We ran HSE06 on monoclinic HfN4Ti2V [Cm, No. 8] (on the lattice of HfZr2VN4) and found that its total magnetic moment per atom is 0.01 Bohr magnetons per atom.
We ran PET-OMat-S (machine-learned potential) on trigonal ordered Sr0.5Ca0.5AuAl [P-3m1, No. 164] and found that its elastic constant C44 is 24.04 GPa, its polycrystalline Poisson's ratio ν (Hill average) is 0.337, its speed of sound (longitudinal, polycrystalline) is 3.106 km/s, its polycrystalline shear wave velocity is 1.542 km/s and its Debye temperature derived from elastic moduli is 177.7 K.
We ran PBEsol on Cu3Ni3Sn2 [Pm] (+1.2% biaxial strain in the (010) plane) and found that its mean atomic volume is 13.2 Å^3/atom.
We ran rev-vdW-DF2 on a sheet of Hf4Se3Te5 and found that its electronic density of states near the Fermi level (within about 0.2 eV) is 0.201 states/eV per atom.